DFT results

ordered In0.4Ga0.2Al0.4As (11-20) surface (space group R3m), film thickness 4.1 Å
functional: PBEsol+D3(BJ)
calculated smallest direct gap: 1.900 eV

ordered In0.4Ga0.4Al0.2As (space group Cm), point defect Pb_In (site 1 of 2), 1 out of 6
functional: PBE+D3(BJ)
remark: doubtful: it includes the strain energy of another functional's geometry
substitution energy: 1.21 eV

Sn4Se3S5 (space group Cm), sheet, 1 layer
functional: PBE+D3(BJ)
formation energy: -0.40 eV per atom

4H-CdI2, isolated sheet, 3 monolayers
functional: HSE06@PBE
ionization potential: 6.82 eV